compound	space group	method	lattice parameter along the a axis [Å]	c [Å]
RhPt2CuAl8	P422	DFT-r2SCAN	5.994	5.195